Computed values

WC predicts that monoclinic Sr4Zn2As2BiSb in Cm, monoclinic has an enthalpy of mixing ΔH_mix from the Cmc21 end members Sr2ZnAsBi and Sr2ZnAsSb of 0.721 meV/atom.